Calculated properties

BaSrZn3O5 (space group Amm2)
functional: DFT (r2SCAN)
volume: 15 Å³/atom